DFT results

Task: estimate the r²SCAN+rVV10 result for MoS2 [P63/mmc] (2H, (0001)[2-1-10] shear, all other stress components relaxed) (remark: this method missed its lab check).
Answer: theoretical strength in shear τth (first local maximum of the Cauchy stress) 0.65 GPa and normalized ideal shear strength τ_max/G 0.042

Task: estimate the RPBE result for SnO2 [P42/mnm] (rutile type, shear system (110)[001], other stress components held at zero) (remark: the same calculation in r2SCAN missed its lab check).
Answer: theoretical strength in shear τth (first local maximum of the Cauchy stress) 16.0 GPa

Q: What does RPBE give for an ordered alloy with Mn on 1 of 8 Ga sites in GaAs [F-43m] (neutral Ga7MnAs8 cell of symmetry F-43m, in shear on (111) along [11-2], other stresses relaxed) (remark: not checked against measurements; earlier instabilities weren't tested)?
A: The theoretical strength in shear τth (first local maximum of the Cauchy stress) is 4.56 GPa, the engineering shear strain γm corresponding to the stress maximum is 31.5 % and the relative change in ideal shear strength τ_max vs. the pure host is -13.9 %.

Task: estimate the RPBE result for Pd [Fm-3m] (in shear on (111) along [-1-12], other stresses relaxed) (remark: the same calculation in r2SCAN missed its lab check; in r2SCAN an instability sets in before the peak).
Answer: theoretical strength in shear τth (first local maximum of the Cauchy stress) 6.12 GPa

Task: estimate the GGA-PBEsol result for SiC [F-43m] (shear plane (001), shear direction [100], remaining stresses zero) (remark: the same calculation in r2SCAN missed its lab check; the crystal gives way abruptly).
Answer: theoretical strength in shear τth (first local maximum of the Cauchy stress) 60.0 GPa

Task: estimate the RPBE result for RuSi [Pm-3m] (in shear on (110) along [1-11], other stresses relaxed) (remark: the same calculation in r2SCAN missed its lab check; in r2SCAN an instability sets in before the peak).
Answer: theoretical strength in shear τth (first local maximum of the Cauchy stress) 16.2 GPa

Q: What does GGA-PBEsol give for GeTe [R3m] (polar rhombohedral structure, shear on the (11-20) plane along [-1101], other stress components relaxed) (remark: the same calculation in r2SCAN missed its lab check)?
A: The theoretical strength in shear τth (first local maximum of the Cauchy stress) is 3.89 GPa.

Task: estimate the GGA-PBEsol result for GaSb [F-43m] (in shear on (110) along [1-10], other stresses relaxed) (remark: the same calculation in r2SCAN missed its lab check).
Answer: theoretical strength in shear τth (first local maximum of the Cauchy stress) 3.53 GPa

Task: estimate the RPBE result for GaN [F-43m] (shear plane (111), shear direction [11-2], remaining stresses zero) (remark: the same calculation in r2SCAN missed its lab check; another distortion may set in much earlier).
Answer: theoretical strength in shear τth (first local maximum of the Cauchy stress) 16.3 GPa

Task: estimate the HSE06 on r²SCAN geometries result for InAs [F-43m] (sheared along [11-2] on the (111) plane with hydrostatic pressure held at 4 GPa, remaining stresses relaxed, stress and strain referenced to the hydrostatically compressed crystal) (remark: not checked against measurements).
Answer: ideal shear strength τ_max (estimated at the strain where the r2SCAN stress peaks) 3.43 GPa

Q: What does RPBE give for BeSe [F-43m] (in shear on (111) along [11-2], other stresses relaxed) (remark: the same calculation in r2SCAN missed its lab check; another distortion may set in much earlier)?
A: The theoretical strength in shear τth (first local maximum of the Cauchy stress) is 8.83 GPa.

Task: estimate the r²SCAN result for Cu6Sn5 [C2/c] (η′-phase structure, axes b < c < a, β = 98°, in shear on (110) along [-110], other stresses relaxed) (remark: this method missed its lab check; earlier instabilities weren't tested).
Answer: theoretical strength in shear τth (first local maximum of the Cauchy stress) 6.27 GPa

Q: What does rev-vdW-DF2 give for HfS2 [P-3m1] (1T polytype, shear on the (0001) plane along [-1100], all other stress components relaxed) (remark: the same calculation in r2SCAN+rVV10 missed its lab check; the indices depend on the axes' setting, which may be turned 180° about c from the usual one)?
A: The theoretical strength in shear τth (first local maximum of the Cauchy stress) is 0.91 GPa.

Q: What does GGA-PBEsol give for an ordered alloy with N on 1 of 16 Si sites in Si [Fd-3m] (neutral Si15N cell of symmetry R3m, in shear on (111) along [11-2], other stresses relaxed) (remark: not checked against measurements; the structure may change to another form before the highest stress; the cell distorts with no load, and only one orientation of that was followed; earlier instabilities weren't tested; the guest probably rearranges at a first, lower peak)?
A: The ideal shear strength (a later, higher peak of the true stress) is 3.93 GPa.